DFT results

compound  symmetry  system  functional  remark  energy relative to the unstrained cell [meV/atom]
orthorhombic SnHgSeTe  Pmm2  +4.5% uniaxial strain along [010]  r²SCAN  doubtful  13.43